{"compound": "α-Al2O3(0001)-supported Cu_6 cluster (bare support)", "system": "prior to any reaction with the substrate", "method": "HSE06+D3(BJ)//r²SCAN+rVV10", "remark": "the same calculation in r2SCAN+rVV10 missed its lab check; the flat form isn't level", "energy of the heaped or upright form less the flat-lying form [eV]": 0.25}
{"compound": "a 6-atom Zn cluster on Ru(0001)", "system": "unreacted with the surface", "method": "r²SCAN+rVV10", "remark": "this method missed its lab check; a larger cell may hold a lower, longer shape", "energy of the heaped or upright form less the flat-lying form [eV]": 1.08}
{"compound": "cluster of 4 Co atoms on the bare TiN(100) surface", "system": "prior to any reaction with the substrate", "method": "r²SCAN+rVV10", "remark": "this method missed its lab check", "energy of the heaped or upright form less the flat-lying form [eV]": 0.06}
{"compound": "monolayer MoTe2 with an adsorbed Cu_4 cluster", "system": "prior to any reaction with the substrate", "method": "HSE06+D3(BJ)//r²SCAN+rVV10", "remark": "the same calculation in r2SCAN+rVV10 missed its lab check", "energy of the heaped or upright form less the flat-lying form [eV]": 0.05}
{"compound": "a 5-atom Sn cluster on Si(111), with one H on each top Si atom", "system": "unreacted with the surface", "method": "r²SCAN+rVV10", "remark": "this method missed its lab check; rests on an intact structure that is metastable against reacting with the surface", "energy of the heaped or upright form less the flat-lying form [eV]": -0.96}
{"compound": "Au_6 cluster on the bare buckled-dimer Ge(100) surface in its p(2×2) cell", "system": "prior to any reaction with the substrate", "method": "DFT (PBEsol)", "remark": "the same calculation in r2SCAN+rVV10 missed its lab check; rests on an intact structure that is metastable against reacting with the surface", "energy of the heaped or upright form less the flat-lying form [eV]": 0.72}
{"compound": "a 3-atom Rh cluster on monolayer MoS2", "system": "unreacted with the surface", "method": "DFT (PBEsol)", "remark": "the same calculation in r2SCAN+rVV10 missed its lab check; rests on an intact structure that is metastable against reacting with the surface", "energy of the heaped or upright form less the flat-lying form [eV]": 1.09}
{"compound": "4-atom Ru cluster on the β-Si3N4(10-10) surface terminated by 4.5 NH2 and 4.5 NH per nm²", "system": "prior to any reaction with the substrate", "method": "r²SCAN+rVV10", "remark": "this method missed its lab check; may include a change of the surface itself", "energy of the heaped or upright form less the flat-lying form [eV]": -0.37}